DFT results

| formula | system | functional | remark | quadrupole coupling C_Q of ⁶⁷Zn [MHz] |
|---|---|---|---|---|
| underdense amorphous InGaZnO4 of density 4.75 g/cm³ | Zn atom (bonded to 4 O at 1.91 to 2.11 Å), defect-free quenched configuration #7 | HSE06 on r2SCAN geometries | such values missed their lab check; a learned potential made the glass | 21.6 |